Simulation summary

zinc titanium nitride in I-42d, (001) biaxial strain, ε = +4.5% by HSE06+BSE => binding energy E_b of the lowest-energy direct exciton 0.243 eV, energy of the first bright exciton 3.256 eV, refractive index n at 589 nm with electron-hole interaction 2.902
ordered Ti0.5Zr0.5O2 in Pmc21 by G0W0+BSE => binding energy E_b of the lowest-energy direct exciton 1.128 eV, energy of the first bright exciton 4.110 eV, refractive index n at 589 nm with electron-hole interaction 1.918; vs measured: Ti0.5Zr0.5O2 (Pbcn): refractive index 2.2 (film, at 500 nm)
Ca2HgO2Cl2 in C2/m by G0W0+BSE => binding energy E_b of the lowest-energy direct exciton 1.331 eV, energy of the first bright exciton 4.874 eV, refractive index n at 589 nm with electron-hole interaction 1.941
ordered Cs0.25K0.75Cl in Cmmm, (010) biaxial strain, ε = +1.5% by HSE06+BSE => binding energy E_b of the lowest-energy direct exciton 1.151 eV, energy of the first bright exciton 4.970 eV, refractive index n at 589 nm with electron-hole interaction 1.694
LiCa2AgBr6 in R3 by HSE06+BSE => binding energy E_b of the lowest-energy direct exciton 0.854 eV, energy of the first bright exciton 3.764 eV, refractive index n at 589 nm with electron-hole interaction 2.009
GeTiO4 in Cc, (100) biaxial strain, ε = -2% by G0W0+BSE => binding energy E_b of the lowest-energy direct exciton 2.108 eV, refractive index n at 589 nm with electron-hole interaction 1.726
ordered Mg0.875Cd0.125O in Pmmm by HSE06+BSE => binding energy E_b of the lowest-energy direct exciton 0.845 eV, refractive index n at 589 nm with electron-hole interaction 1.831
AlB3N4 in Cm, +0.8% uniaxial strain along [100] by HSE06+BSE => binding energy E_b of the lowest-energy direct exciton 0.387 eV, energy of the first bright exciton 3.988 eV, refractive index n at 589 nm with electron-hole interaction 2.279
NaSc2BiO6 in R3 by HSE06+BSE => binding energy E_b of the lowest-energy direct exciton 0.912 eV, energy of the first bright exciton 3.062 eV, refractive index n at 589 nm with electron-hole interaction 2.228
Rb2HgSiSe4 in I-42m by HSE06+BSE => binding energy E_b of the lowest-energy direct exciton 0.562 eV, energy of the first bright exciton 2.287 eV
Y2NbVO8 in I-4m2 by HSE06+BSE => binding energy E_b of the lowest-energy direct exciton 1.587 eV, energy of the first bright exciton 3.751 eV, refractive index n at 589 nm with electron-hole interaction 2.074
KMgCuS2 in P2/c, [001]–[010] shear strain: +4.5% by HSE06+BSE => binding energy E_b of the lowest-energy direct exciton 0.580 eV, refractive index n at 589 nm with electron-hole interaction 2.271
RbHgInF6 in P312 by HSE06+BSE => binding energy E_b of the lowest-energy direct exciton 2.053 eV, energy of the first bright exciton 2.960 eV, refractive index n at 589 nm with electron-hole interaction 1.583
burnt lime in P63/mmc, (0001) biaxial strain, ε = +1.5% by HSE06+BSE => binding energy E_b of the lowest-energy direct exciton 0.680 eV, energy of the first bright exciton 4.480 eV, refractive index n at 589 nm with electron-hole interaction 2.043; vs measured: unstrained CaO (phase not stated): refractive index 1.837 (at 589 nm, made by fusion)
NaGeO6I in P312, -3% biaxial (0001) strain at constant perpendicular cell length by HSE06+BSE => binding energy E_b of the lowest-energy direct exciton 1.583 eV, energy of the first bright exciton 4.648 eV, refractive index n at 589 nm with electron-hole interaction 1.847
perovskite potassium zinc trifluoride, (001) biaxial strain, ε = +1.5% by G0W0+BSE => binding energy E_b of the lowest-energy direct exciton 1.202 eV, energy of the first bright exciton 8.478 eV, refractive index n at 589 nm with electron-hole interaction 1.504; vs measured: unstrained KZnF3 (Pm-3m): refractive index 1.53 (at 589 nm)